B-substituted m-phase Hf0.5Zr0.5O2 (P21/c) with a B cation fraction of 12.5% and a compensating O-vacancy fraction of 3.12%, zero stress, one Hf14Zr14B4O62 special quasirandom structure (SQS)
functional: HSE06 on r²SCAN+rVV10 geometries
remark: not checked against measurements
HOMO offset relative to the polar orthorhombic Pca2_1 phase, with levels aligned at the anions: -0.21 eV
conduction-band offset relative to the polar Pca21 phase (anion-aligned): 0.00 eV

monoclinic P21/c ZrO2 co-doped with Al (12.5%) and Ta (12.5%) on the cation sublattice, zero stress, one Zr24Al4Ta4O64 special quasirandom structure (SQS)
functional: HSE06 on r²SCAN+rVV10 geometries
remark: not checked against measurements
HOMO offset relative to the polar orthorhombic Pca2_1 phase, with levels aligned at the anions: 0.02 eV
conduction-band offset relative to the polar Pca21 phase (anion-aligned): -0.26 eV

Ca/Ta-codoped ZrO2 in the antipolar Pbca phase, 3.12 cation% Ca and 6.25 cation% Ta, zero stress, one Zr29Ta2CaO64 special quasirandom structure (SQS)
functional: HSE06 on r²SCAN+rVV10 geometries
remark: not checked against measurements
HOMO offset relative to the polar orthorhombic Pca2_1 phase, with levels aligned at the anions: -0.09 eV
conduction-band offset relative to the polar Pca21 phase (anion-aligned): -0.13 eV

antipolar ZrO2 (orthorhombic, Pbca, No. 61) with site occupancies of 12.5% La (cation) and 6.25% F (anion), zero stress, one Zr28La4O60F4 special quasirandom structure (SQS)
functional: HSE06 on r²SCAN+rVV10 geometries
remark: not checked against measurements
HOMO offset relative to the polar orthorhombic Pca2_1 phase, with levels aligned at the anions: -0.02 eV
conduction-band offset relative to the polar Pca21 phase (anion-aligned): -0.13 eV

Ce-doped monoclinic ZrO2 (P21/c) with 6.25% of cation sites substituted, zero stress, one Zr30Ce2O64 special quasirandom structure (SQS)
functional: HSE06 on r²SCAN+rVV10 geometries
remark: not checked against measurements
HOMO offset relative to the polar orthorhombic Pca2_1 phase, with levels aligned at the anions: -0.02 eV
conduction-band offset relative to the polar Pca21 phase (anion-aligned): 0.08 eV

non-polar orthorhombic (Pbcn) HfO2 with Zr on 75% of the cation sites, with the dopants filling adjacent cation planes in turn, normal to the polar phase's c axis, stress-free, Zr24Hf8O64 cell
functional: HSE06 on r²SCAN+rVV10 geometries
remark: not checked against measurements
HOMO offset relative to the polar orthorhombic Pca2_1 phase, with levels aligned at the anions: -0.40 eV
conduction-band offset relative to the polar Pca21 phase (anion-aligned): 0.27 eV

non-polar orthorhombic (Pbcn) HfO2 with Zr on 50% of the cation sites, with the dopants filling adjacent cation planes in turn, normal to the polar phase's c axis, Hf16Zr16O64 supercell, zero stress
functional: HSE06 on r²SCAN+rVV10 geometries
remark: not checked against measurements
HOMO offset relative to the polar orthorhombic Pca2_1 phase, with levels aligned at the anions: -0.42 eV
conduction-band offset relative to the polar Pca21 phase (anion-aligned): 0.22 eV

monoclinic (P21/c) Hf0.5Zr0.5O2 with Ge on 6.25% of the cation sites and uncompensated vacancies on 1.56% of the O sites, stress-free, one quasi-random Hf15Zr15Ge2O63 cell
functional: HSE06 on r²SCAN+rVV10 geometries
remark: not checked against measurements
HOMO offset relative to the polar orthorhombic Pca2_1 phase, with levels aligned at the anions: 0.16 eV
conduction-band offset relative to the polar Pca21 phase (anion-aligned): 0.04 eV

monoclinic P21/c ZrO2 co-doped with Al (3.12%) and Ta (3.12%) on the cation sublattice, zero stress, one Zr30AlTaO64 special quasirandom structure (SQS)
functional: HSE06 on r²SCAN+rVV10 geometries
remark: not checked against measurements
HOMO offset relative to the polar orthorhombic Pca2_1 phase, with levels aligned at the anions: -0.02 eV
conduction-band offset relative to the polar Pca21 phase (anion-aligned): -0.12 eV

antipolar Pbca HfO2 co-doped with 12.5% Y and 6.25% Si on the cation sublattice and charge-compensated by 3.12% vacancies on the O sublattice, zero stress, one Hf26Y4Si2O62 special quasirandom structure (SQS)
functional: HSE06 on r²SCAN+rVV10 geometries
remark: not checked against measurements; the polar phase is strongly distorted
HOMO offset relative to the polar orthorhombic Pca2_1 phase, with levels aligned at the anions: -0.10 eV
conduction-band offset relative to the polar Pca21 phase (anion-aligned): -0.03 eV

ZrO2 in the monoclinic P21/c structure, Al content 6.25% of cation sites, oxygen-vacancy content 1.56% compensating and 3.12% uncompensated, per oxygen site, zero stress, one Zr30Al2O61 special quasirandom structure (SQS)
functional: HSE06 on r²SCAN+rVV10 geometries
remark: not checked against measurements
HOMO offset relative to the polar orthorhombic Pca2_1 phase, with levels aligned at the anions: 0.34 eV
conduction-band offset relative to the polar Pca21 phase (anion-aligned): 0.24 eV

tetragonal P42/nmc Hf0.5Zr0.5O2 co-doped with La on 6.25% of cation sites and F on 3.12% of anion sites, zero stress, one Hf15Zr15La2O62F2 special quasirandom structure (SQS)
functional: HSE06 on r²SCAN+rVV10 geometries
remark: not checked against measurements
HOMO offset relative to the polar orthorhombic Pca2_1 phase, with levels aligned at the anions: -0.13 eV
conduction-band offset relative to the polar Pca21 phase (anion-aligned): 0.11 eV

antipolar Hf0.5Zr0.5O2 (orthorhombic, Pbca, No. 61) with site occupancies of 3.12% Ta (cation) and 1.56% N (anion), zero stress, one Zr16Hf15TaO63N special quasirandom structure (SQS)
functional: HSE06 on r²SCAN+rVV10 geometries
remark: not checked against measurements
HOMO offset relative to the polar orthorhombic Pca2_1 phase, with levels aligned at the anions: -0.19 eV
conduction-band offset relative to the polar Pca21 phase (anion-aligned): -0.10 eV

monoclinic P21/c HfO2 co-doped with Y (12.5%) and Ta (12.5%) on the cation sublattice, zero stress, one Hf24Y4Ta4O64 special quasirandom structure (SQS)
functional: HSE06 on r²SCAN+rVV10 geometries
remark: not checked against measurements
HOMO offset relative to the polar orthorhombic Pca2_1 phase, with levels aligned at the anions: 0.02 eV
conduction-band offset relative to the polar Pca21 phase (anion-aligned): -0.20 eV

antipolar orthorhombic (Pbca) ZrO2 doped with 12.5 cat.% Sm, charge-compensated by oxygen vacancies on 3.12% of the O sites, zero stress, one Zr28Sm4O62 special quasirandom structure (SQS)
functional: HSE06 on r²SCAN+rVV10 geometries
remark: not checked against measurements; a more distorted form of the stress-free polar phase is lower; 4f levels left out
HOMO offset relative to the polar orthorhombic Pca2_1 phase, with levels aligned at the anions: -0.03 eV
conduction-band offset relative to the polar Pca21 phase (anion-aligned): 0.15 eV

antipolar orthorhombic (Pbca) Hf0.5Zr0.5O2 doped with 12.5 cat.% Ti, zero stress, one Hf14Zr14Ti4O64 special quasirandom structure (SQS)
functional: HSE06 on r²SCAN+rVV10 geometries
remark: not checked against measurements
HOMO offset relative to the polar orthorhombic Pca2_1 phase, with levels aligned at the anions: -0.10 eV
conduction-band offset relative to the polar Pca21 phase (anion-aligned): -0.11 eV